DFT-r2SCAN gives W4Ir3RhNi16 (space group P-43m) a D(E) averaged from about 0.4 eV below to about 0.4 eV above EF of 0.999 states/eV per atom and a ΔE_mix vs. F-43m WRhNi4 and F-43m WIrNi4 of 0.332 meV/atom.